RPBE on rescaled r2SCAN geometries gives a free-standing (110) slab, 1.44 nm thick, of ruthenium monosilicide [Pm3̄m] (thickness of 7 atomic planes) (remark: not checked against measurements) a formation energy per atom relative to the parent bulk crystal at 0 K of 0.158 eV atom⁻¹ and a surface excess energy based on nominal area at 0 K of 1.44 J/m2.

HSE06 on r2SCAN geometries gives an In atom (bonded to 6 O at 2.11 to 2.31 Å) (the lower in coupling of 2 such) in amorphous oxide of In and Zn in the atomic ratio 1:1 (no defects, quench #5) (remark: such values missed their lab check, which had only other elements; a learned potential made the glass; the sign means little, as η is near 1) a nuclear quadrupole interaction constant C_Q(¹¹⁵In) of -106 MHz.